{"compound": "a-SiO2 with a surface OH coverage of 4.1 per nm²", "system": "reaction O-H* + HfCl4 → O-HfCl3* + HCl at a full inhibitor layer of CF3COOH (bound by CF3COOH + OH* → C2O2F3* + H2O; 3.4 per nm²), 10 Pa gas pressure, 1.45 nm² cell", "method": "transition-state theory on r2SCAN+rVV10", "remark": "not checked against measurements; one patch of a glass that a learned potential made; the slab has a lower form; with estimated vibrations", "Arrhenius Ea of the reaction from the adsorbed state at 250 °C [eV]": 1.26, "log10(A / s⁻¹) for the reaction from the adsorbed state at 250 °C": 13.1, "lg(k/s⁻¹) for the reaction starting from the adsorbed state, 250 °C": 1.0, "log10 of the backward rate constant (s⁻¹) at 250 °C": 12.5, "lg of the reactive collision probability at the surface at 250 °C": -9.8}
{"compound": "InGaZnO4 (amorphous)", "system": "O atom (bonded to 2 In and 1 Ga; 3.59 Å from the defect) at an O vacancy (charge +2; the missing O was bonded to 2 In and 2 Zn; nearest metals Zn at 2.2 Å, In at 2.3 Å, In at 2.4 Å, Zn at 2.5 Å and Zn at 3.4 Å)", "method": "LAK on r2SCAN geometries", "remark": "such values missed their lab check; a learned potential made the glass", "C_Q(¹⁷O) [MHz]": 4.06}
{"compound": "Ru(0001) surface with a 1/4 ML p(2×2) oxygen adlayer in hcp hollow sites", "system": "surface Ru atom (bonded to H and 9 Ru; 1.2 Å below the adsorbate-free surface's top heavy atom) beside reacted Sn(NMe2)4 (split into C6H18N3Sn (on Ru) and C2H6N (on Ru)), coverage 0.99 × 10¹⁴ cm⁻²", "method": "RPBE ΔSCF on r2SCAN+rVV10 geometries", "remark": "its lab check passed, but had no case like this; other products may be lower", "Ru 3d5/2 core-level binding energy (CLBE, Fermi-level reference, aligned to one measured peak) [eV]": 279.61, "Ru 3d5/2 chemical shift referenced to the substrate's own Ru 3d5/2 line [eV]": -0.39}
{"compound": "monoclinic HfO2", "space_group": "No. 14", "system": "N_O center, S = 1/2 center of charge 0 and roughly C1 symmetry, on the O site coordinated by 3 Hf at 2.08 Å on average", "method": "PBEsol on HSE06 geometries", "remark": "this charge is never the stable one", "combined contribution of all hafnium atoms to the net spin magnetisation [electrons]": 0.01, "combined contribution of all nitrogen atoms to the net spin magnetisation [electrons]": 0.75, "combined contribution of all oxygen atoms to the net spin magnetisation [electrons]": 0.24}